{"compound": "polar orthorhombic (Pca21) Hf0.5Zr0.5O2 with Gd on 6.25% of the cation sites and compensating vacancies on 1.56% of the O sites", "system": "(001) film at +2% biaxial strain, one quasi-random Hf15Zr15Gd2O63 cell, uniform polarization reversal with oxygen crossing the cation planes, through Pbcm", "method": "PBEsol", "remark": "not checked against measurements", "switching barrier [meV per formula unit]": 151.0, "energy of the reversed state relative to the start, with the dopants left in place [meV per formula unit]": 4.7, "spontaneous polarization (half the charge switched along c) [μC/cm²]": 68.6}
{"compound": "polar Pca2₁ phase of Hf0.25Zr0.75O2 with 3.12 cat.% Sr and compensating vacancies on 1.56% of O sites", "system": "no applied stress, one quasirandom Zr24Hf7SrO63 supercell, single-domain homogeneous reversal, Pbcm-mediated, O crossing from one side of the cation planes to the other", "method": "PBEsol", "remark": "not checked against measurements", "switching barrier [meV per formula unit]": 139.1, "energy of the reversed state relative to the start, with the dopants left in place [meV per formula unit]": 0.2, "spontaneous polarization (half the charge switched along c) [μC/cm²]": 64.7}
{"compound": "polar Pca2₁ phase of Hf0.5Zr0.5O2 with 12.5 cat.% Sc and compensating vacancies on 3.12% of O sites", "system": "(001) film, 0% biaxial strain, Hf14Zr14Sc4O62 SQS cell, homogeneous polarization switching via Pbcm with O crossing the cation planes", "method": "r2SCAN+rVV10", "remark": "not checked against measurements", "switching barrier [meV per formula unit]": 181.6, "energy of the reversed state relative to the start, with the dopants left in place [meV per formula unit]": 14.6, "spontaneous polarization (half the charge switched along c) [μC/cm²]": 72.7}
{"compound": "In-doped wurtzite Zn0.67Mg0.33O with In on 8.33% of cation sites and charge-compensating vacancies on 4.17% of cation sites", "system": "zero external stress, single Zn26Mg16In4O48 SQS cell, concerted ferroelectric switching via layered hexagonal geometry", "method": "r2SCAN", "remark": "not checked against measurements", "switching barrier [meV per formula unit]": 9.9, "energy of the reversed state relative to the start, with the dopants left in place [meV per formula unit]": 0.9, "spontaneous polarization (half the charge switched along c) [μC/cm²]": 62.4}